Relaxed structures from a DFT study of Si on P's site at the P core of the perfect 60° dislocation in InP (F-43m)

They can include metastable forms and reference structures, such as a clean host or a free molecule. Learned potentials proposed many of the starting structures, and made any amorphous part.

The defect in the dipole's cell (In288P287Si, charge -1), relaxed in r2SCAN:
576
Lattice="19.6787 -20.5315 -0.9592 23.5939 20.5315 0.4259 0 0 16.707" pbc="T T T"
P 23.932 -3.844 -0.061
In 19.047 -2.972 -0.067
In 26.342 -2.988 -0.055
P 16.708 -3.88 0.041
P 21.713 -7.255 0.125
P 29.091 -7.186 0.137
In 24.117 -6.405 0.092
P 31.575 -3.564 0.092
P 21.515 -17.534 0.211
In 23.986 -16.667 0.203
P 24.146 -14.093 0.224
In 26.6 -13.263 0.229
P 26.643 -10.666 0.192
In 21.783 -9.817 0.2
In 29.079 -9.804 0.216
In 16.907 -6.417 0.208
In 31.516 -6.224 0.192
P 11.406 -0.636 0.231
In 16.81 -16.683 0.271
P 16.954 -14.129 0.338
In 19.352 -13.243 0.263
P 19.383 -10.686 0.262
In 14.627 -9.849 0.398
P 14.553 -7.322 0.408
In 34.201 -2.893 0.41
P 12.248 -10.717 0.536
In 12.054 -3.081 0.456
In 9.828 -6.621 0.645
P 42.137 -0.467 0.585
In 37.471 0.435 0.617
P 34.998 -0.416 0.697
P 7.412 -7.337 0.768
P 9.801 -4.139 0.809
P 38.002 2.954 0.771
In 5.351 -2.934 0.933
In 33.45 4.065 0.943
In 35.862 7.301 0.891
P 33.444 6.569 1.004
P 6.034 -0.467 1.139
In 1.321 0.466 1.106
P 31.092 3.183 1.069
In 31.019 10.683 1.108
In 8.563 0.407 1.155
Si 9.222 2.896 1.196
In 28.661 7.353 1.176
P 28.62 9.875 1.209
In 11.758 3.57 1.276
P 11.791 6.254 1.254
P 26.313 6.423 1.304
In 14.181 7.215 1.319
P 14.214 9.836 1.256
P 21.487 9.813 1.342
In 16.645 10.676 1.324
In 23.883 10.693 1.308
P 23.95 13.248 1.347
P 16.728 13.261 1.327
In 26.345 14.151 1.299
P 16.86 2.958 1.444
In 26.447 3.88 1.357
P 19.116 6.391 1.381
In 21.517 7.251 1.369
In 19.174 14.095 1.368
P 19.402 16.657 1.436
P 26.54 16.696 1.395
In 21.861 17.547 1.439
P 14.915 -0.555 1.465
P 24.108 2.961 1.468
In 19.261 3.824 1.471
In 17.252 0.406 1.629
P 22.159 -0.461 1.722
P 29.319 -0.418 1.713
In 24.522 0.428 1.71
P 20.28 -3.848 2.042
In 22.66 -2.987 2.001
In 31.421 0.859 2.027
P 27.678 -3.8 2.069
In 15.494 -2.999 2.11
In 30.118 -2.894 2.118
P 25.374 -7.239 2.192
In 20.488 -6.399 2.206
In 27.797 -6.38 2.208
In 20.357 -16.662 2.304
P 20.528 -14.102 2.346
In 22.95 -13.236 2.311
P 22.994 -10.666 2.29
P 30.278 -10.722 2.317
In 25.417 -9.816 2.272
P 18.11 -7.276 2.296
P 32.73 -7.158 2.304
P 17.934 -17.572 2.35
In 15.81 -13.237 2.437
In 18.193 -9.822 2.353
P 15.811 -10.699 2.474
In 13.363 -6.481 2.51
In 35.201 -6.389 2.453
P 13.22 -3.964 2.52
P 35.39 -3.809 2.506
In 11.054 -9.914 2.641
In 37.908 -2.994 2.569
P 11.018 -7.41 2.715
P 38.562 -0.487 2.699
In 41.017 0.43 2.679
In 34.047 0.68 2.826
In 6.288 -6.442 2.876
In 8.776 -3.181 2.931
In 36.952 3.918 2.872
P 6.372 -3.913 3.001
P 34.558 3.161 3.009
P 37.016 6.444 2.964
In 32.262 7.374 3.108
P 2.445 -0.428 3.192
In 4.923 0.472 3.217
In 29.917 4.049 3.17
P 32.222 9.884 3.181
P 9.529 -0.755 3.279
P 5.463 3 3.265
In 8.002 3.796 3.256
P 8.095 6.4 3.301
P 29.87 6.556 3.251
In 10.565 7.178 3.317
In 13.002 10.744 3.328
In 27.446 10.727 3.31
In 13.546 0.271 3.428
P 13.159 2.848 3.389
P 15.454 6.372 3.422
In 25.113 7.282 3.396
P 17.863 9.812 3.418
P 25.069 9.831 3.39
In 20.282 10.667 3.431
P 27.482 13.262 3.375
In 22.781 14.115 3.443
P 27.646 3.012 3.45
In 15.556 3.78 3.507
In 22.894 3.842 3.544
P 22.736 6.397 3.46
In 17.871 7.234 3.46
P 20.364 13.233 3.453
P 23.009 16.67 3.52
In 25.432 17.593 3.495
P 20.517 2.969 3.579
P 18.539 -0.457 3.76
P 25.758 -0.469 3.833
In 20.909 0.426 3.774
In 28.074 0.5 3.763
P 23.931 -3.843 4.115
In 19.047 -2.972 4.109
In 26.342 -2.988 4.121
P 16.708 -3.881 4.216
P 21.712 -7.254 4.301
P 29.09 -7.186 4.315
In 24.117 -6.404 4.268
P 31.574 -3.565 4.269
P 21.502 -17.533 4.394
In 16.808 -16.683 4.447
In 23.963 -16.658 4.381
P 24.137 -14.087 4.405
In 19.35 -13.242 4.438
In 26.585 -13.243 4.409
P 19.381 -10.685 4.438
P 26.639 -10.654 4.376
In 21.782 -9.816 4.376
In 29.078 -9.804 4.391
In 16.908 -6.417 4.384
In 31.516 -6.225 4.368
P 11.421 -0.65 4.415
P 16.953 -14.129 4.515
In 14.627 -9.849 4.575
P 14.553 -7.322 4.586
In 12.065 -3.093 4.636
In 34.201 -2.893 4.587
P 12.249 -10.717 4.713
In 9.831 -6.625 4.823
P 42.135 -0.468 4.763
In 37.469 0.434 4.795
P 7.413 -7.336 4.946
P 34.996 -0.416 4.874
P 38.001 2.954 4.948
P 9.808 -4.144 4.987
In 5.361 -2.926 5.106
In 33.45 4.065 5.119
In 35.862 7.3 5.068
P 31.092 3.185 5.246
P 33.444 6.569 5.18
P 6.044 -0.445 5.313
In 8.588 0.393 5.324
In 1.318 0.466 5.282
In 31.019 10.683 5.286
P 9.204 2.911 5.387
In 11.786 3.594 5.444
P 11.771 6.251 5.427
In 28.662 7.354 5.353
P 14.207 9.824 5.432
P 28.621 9.876 5.386
In 26.447 3.88 5.533
P 26.313 6.424 5.481
In 14.182 7.202 5.492
In 21.518 7.252 5.546
P 21.487 9.814 5.519
In 16.641 10.669 5.5
In 23.885 10.695 5.485
P 16.725 13.256 5.504
P 23.953 13.25 5.523
In 19.171 14.092 5.544
In 26.348 14.155 5.475
P 14.921 -0.559 5.642
P 16.866 2.955 5.625
P 24.108 2.962 5.645
P 19.117 6.39 5.558
P 19.4 16.654 5.613
P 26.547 16.702 5.572
In 21.86 17.546 5.616
In 19.265 3.824 5.651
In 17.258 0.403 5.808
P 22.16 -0.46 5.898
P 29.319 -0.419 5.889
In 24.522 0.429 5.886
P 20.28 -3.848 6.218
P 27.678 -3.8 6.246
In 22.66 -2.986 6.178
In 31.419 0.86 6.199
In 15.5 -3.003 6.289
In 30.118 -2.894 6.295
P 25.371 -7.234 6.37
In 20.488 -6.399 6.382
In 27.796 -6.38 6.385
P 17.928 -17.572 6.529
In 20.348 -16.66 6.485
P 20.522 -14.1 6.524
In 22.942 -13.23 6.49
P 22.991 -10.662 6.468
P 30.275 -10.726 6.494
In 18.192 -9.822 6.53
In 25.411 -9.809 6.453
P 18.11 -7.276 6.472
P 32.728 -7.163 6.481
In 15.809 -13.237 6.613
In 35.2 -6.392 6.629
P 15.811 -10.699 6.651
In 13.366 -6.484 6.69
P 13.226 -3.967 6.703
P 35.389 -3.812 6.682
In 37.907 -2.995 6.746
In 11.055 -9.915 6.819
P 11.021 -7.411 6.893
P 38.56 -0.489 6.876
In 41.015 0.43 6.856
In 34.044 0.68 7.004
In 36.95 3.917 7.049
In 6.289 -6.437 7.051
In 8.78 -3.172 7.095
P 37.016 6.443 7.141
P 6.376 -3.905 7.177
P 34.556 3.161 7.186
In 29.918 4.05 7.347
In 32.262 7.374 7.285
P 2.447 -0.427 7.367
In 4.923 0.467 7.395
P 5.473 2.998 7.427
P 29.871 6.557 7.428
P 32.222 9.884 7.357
P 9.53 -0.732 7.456
In 7.992 3.794 7.459
P 8.1 6.385 7.46
In 10.567 7.178 7.502
In 13.001 10.74 7.505
In 27.448 10.73 7.487
In 13.553 0.257 7.603
P 13.137 2.839 7.564
P 27.647 3.013 7.627
P 15.45 6.367 7.599
P 22.737 6.397 7.637
In 17.87 7.231 7.636
In 25.114 7.283 7.573
P 17.861 9.809 7.594
P 25.07 9.832 7.566
In 20.28 10.665 7.608
P 20.364 13.231 7.63
P 27.484 13.265 7.551
In 22.781 14.114 7.62
In 15.55 3.777 7.676
In 22.897 3.842 7.722
P 23.01 16.67 7.697
In 25.434 17.593 7.671
P 20.52 2.968 7.758
P 18.543 -0.458 7.939
In 28.076 0.501 7.94
P 25.759 -0.468 8.009
In 20.913 0.425 7.952
P 23.931 -3.84 8.292
In 19.051 -2.974 8.288
In 26.343 -2.987 8.298
In 24.114 -6.4 8.445
P 16.712 -3.882 8.395
P 31.574 -3.568 8.446
P 26.64 -10.664 8.546
P 21.711 -7.252 8.478
P 29.089 -7.189 8.491
In 31.516 -6.227 8.545
P 21.51 -17.532 8.565
In 16.803 -16.682 8.625
In 23.973 -16.658 8.557
P 24.136 -14.087 8.578
In 26.585 -13.256 8.583
In 19.346 -13.24 8.617
P 19.379 -10.683 8.615
In 21.778 -9.813 8.554
In 29.077 -9.807 8.57
In 16.91 -6.419 8.562
P 11.421 -0.636 8.596
P 16.95 -14.128 8.692
In 14.629 -9.851 8.753
P 14.556 -7.323 8.765
In 12.063 -3.087 8.811
In 34.2 -2.895 8.763
P 12.25 -10.719 8.89
P 42.137 -0.467 8.938
In 9.83 -6.617 8.996
In 37.469 0.433 8.971
P 7.413 -7.332 9.121
P 34.995 -0.418 9.05
P 37.997 2.953 9.125
P 9.803 -4.131 9.156
In 35.863 7.298 9.245
In 5.361 -2.929 9.285
In 33.45 4.064 9.296
P 31.092 3.182 9.423
P 33.444 6.569 9.357
P 6.04 -0.445 9.493
In 8.578 0.384 9.516
In 1.321 0.466 9.459
P 9.213 2.898 9.548
In 28.662 7.355 9.53
In 31.021 10.686 9.462
In 11.794 3.6 9.631
P 11.771 6.251 9.608
P 14.206 9.823 9.61
P 28.622 9.878 9.562
In 26.449 3.881 9.71
P 19.115 6.389 9.734
P 26.314 6.425 9.657
In 14.184 7.203 9.672
In 21.517 7.251 9.722
P 21.487 9.813 9.695
In 16.641 10.669 9.678
In 23.884 10.694 9.661
P 16.725 13.255 9.681
P 23.953 13.25 9.7
In 19.171 14.091 9.721
In 26.348 14.155 9.652
P 26.546 16.702 9.749
P 14.922 -0.559 9.819
P 16.858 2.954 9.797
P 24.111 2.962 9.821
In 19.261 3.823 9.825
P 19.4 16.654 9.789
In 21.861 17.546 9.793
In 17.26 0.402 9.984
P 22.162 -0.461 10.075
P 29.32 -0.418 10.066
In 24.524 0.429 10.063
P 20.282 -3.849 10.397
P 27.678 -3.8 10.422
In 22.661 -2.986 10.356
In 31.42 0.859 10.381
P 25.371 -7.233 10.543
In 15.5 -3.005 10.465
In 30.118 -2.894 10.471
P 22.991 -10.662 10.642
In 25.411 -9.808 10.624
In 20.489 -6.399 10.561
In 27.796 -6.379 10.562
P 17.929 -17.572 10.702
In 20.349 -16.66 10.656
P 20.522 -14.1 10.698
In 22.942 -13.231 10.667
P 30.275 -10.726 10.672
In 18.193 -9.823 10.709
P 18.111 -7.277 10.651
P 32.729 -7.163 10.658
In 15.809 -13.237 10.792
P 15.811 -10.7 10.829
In 35.2 -6.392 10.807
In 13.365 -6.481 10.866
P 13.223 -3.963 10.879
P 35.389 -3.812 10.859
In 37.907 -2.995 10.922
In 11.055 -9.914 10.993
In 41.015 0.43 11.032
P 11.02 -7.41 11.063
P 38.56 -0.488 11.052
In 6.289 -6.439 11.228
In 34.046 0.68 11.18
In 36.95 3.918 11.227
In 8.775 -3.176 11.274
P 37.016 6.443 11.319
P 6.372 -3.907 11.357
P 34.556 3.161 11.363
P 2.447 -0.427 11.544
In 29.918 4.049 11.524
In 32.262 7.374 11.461
P 32.222 9.884 11.533
P 9.516 -0.736 11.641
In 4.923 0.466 11.582
P 5.474 2.997 11.603
In 7.992 3.793 11.628
P 8.1 6.385 11.634
P 29.871 6.557 11.604
P 13.137 2.838 11.745
In 10.567 7.178 11.689
In 25.114 7.283 11.749
P 25.07 9.832 11.743
In 13.001 10.74 11.684
In 27.447 10.729 11.663
P 27.483 13.265 11.728
In 13.555 0.256 11.782
P 27.647 3.013 11.804
P 15.45 6.368 11.779
P 22.737 6.397 11.813
In 17.87 7.231 11.814
P 17.861 9.809 11.772
In 20.28 10.665 11.784
P 20.364 13.232 11.806
In 22.781 14.114 11.796
In 25.434 17.593 11.849
P 20.521 2.968 11.93
In 15.55 3.777 11.854
In 22.897 3.842 11.896
P 23.01 16.67 11.873
P 18.543 -0.458 12.116
In 20.913 0.425 12.128
In 28.075 0.501 12.117
P 25.759 -0.469 12.187
P 23.932 -3.843 12.47
In 19.049 -2.974 12.464
In 26.343 -2.988 12.475
In 24.117 -6.404 12.623
P 16.71 -3.882 12.572
P 31.574 -3.565 12.622
P 21.504 -17.533 12.736
In 23.966 -16.659 12.735
P 26.639 -10.652 12.715
In 21.782 -9.816 12.732
In 29.079 -9.803 12.748
P 21.713 -7.255 12.655
P 29.09 -7.185 12.667
In 16.909 -6.419 12.739
In 31.516 -6.224 12.722
In 16.808 -16.683 12.802
P 24.138 -14.087 12.75
In 19.35 -13.242 12.795
In 26.585 -13.241 12.756
P 19.382 -10.685 12.792
P 11.417 -0.634 12.765
P 16.953 -14.129 12.869
In 14.627 -9.85 12.929
P 14.554 -7.322 12.941
In 34.201 -2.893 12.94
In 12.058 -3.085 12.989
P 12.248 -10.716 13.067
P 42.136 -0.467 13.114
In 37.47 0.434 13.148
In 9.831 -6.626 13.169
P 34.996 -0.416 13.227
P 7.413 -7.336 13.297
P 9.805 -4.144 13.326
P 38.001 2.954 13.302
In 35.862 7.301 13.422
In 5.362 -2.927 13.467
In 33.45 4.065 13.473
P 33.444 6.569 13.534
In 1.319 0.466 13.637
P 31.092 3.184 13.6
In 31.019 10.683 13.638
P 6.042 -0.445 13.675
In 8.586 0.39 13.713
P 9.205 2.907 13.707
In 28.662 7.354 13.706
P 28.621 9.876 13.738
In 11.789 3.595 13.819
P 11.771 6.251 13.79
P 26.313 6.424 13.834
P 14.207 9.825 13.787
In 23.884 10.695 13.838
In 26.347 14.155 13.829
In 26.448 3.88 13.887
P 19.117 6.39 13.911
In 14.182 7.203 13.853
In 21.518 7.252 13.899
P 21.487 9.814 13.872
In 16.642 10.67 13.855
P 16.725 13.256 13.857
P 23.953 13.25 13.877
In 19.172 14.092 13.898
P 26.546 16.702 13.926
P 14.92 -0.558 13.998
P 16.866 2.956 13.968
P 24.108 2.961 13.998
In 19.266 3.824 13.999
P 19.4 16.654 13.966
In 21.86 17.546 13.969
P 29.319 -0.418 14.243
In 17.257 0.404 14.16
In 24.523 0.428 14.24
P 22.161 -0.461 14.252
In 22.661 -2.987 14.533
P 20.28 -3.849 14.573
P 27.678 -3.8 14.6
In 15.496 -3.003 14.641
In 30.119 -2.894 14.648
In 31.42 0.86 14.556
P 25.374 -7.239 14.722
In 20.489 -6.4 14.738
In 27.797 -6.38 14.739
In 20.357 -16.662 14.836
In 22.95 -13.236 14.845
P 22.995 -10.666 14.82
P 30.278 -10.721 14.847
In 25.417 -9.816 14.805
P 18.111 -7.276 14.827
P 32.73 -7.158 14.834
P 17.934 -17.572 14.881
P 20.528 -14.102 14.876
In 18.194 -9.823 14.885
In 15.81 -13.237 14.968
P 15.811 -10.699 15.005
In 13.362 -6.48 15.042
In 35.201 -6.389 14.983
P 35.39 -3.809 15.036
P 13.219 -3.962 15.054
In 37.909 -2.994 15.099
In 11.054 -9.912 15.172
P 11.017 -7.408 15.244
P 38.562 -0.487 15.229
In 41.017 0.43 15.21
In 6.286 -6.445 15.404
In 8.777 -3.198 15.446
In 34.046 0.681 15.358
In 36.951 3.918 15.403
P 6.37 -3.916 15.533
P 34.558 3.162 15.54
P 37.016 6.444 15.495
In 32.262 7.374 15.638
P 2.445 -0.427 15.72
In 29.917 4.05 15.701
P 32.222 9.884 15.71
P 9.506 -0.773 15.817
In 4.923 0.473 15.761
P 5.47 3 15.766
In 8.01 3.798 15.83
P 8.097 6.404 15.792
P 29.87 6.557 15.781
In 27.446 10.726 15.84
P 13.16 2.849 15.922
In 10.566 7.18 15.873
In 25.113 7.282 15.926
P 17.863 9.812 15.948
P 25.068 9.83 15.919
In 13.002 10.745 15.861
P 27.481 13.261 15.904
In 13.542 0.268 15.954
P 27.647 3.013 15.981
In 15.558 3.781 16.024
P 15.455 6.372 15.956
P 22.736 6.397 15.99
In 17.872 7.234 15.99
In 20.282 10.667 15.961
P 20.364 13.233 15.983
In 22.781 14.115 15.973
P 23.009 16.67 16.05
In 25.432 17.594 16.026
P 20.518 2.969 16.108
In 22.895 3.842 16.074
P 18.54 -0.456 16.292
In 20.91 0.425 16.305
In 28.075 0.5 16.294
P 25.758 -0.469 16.364
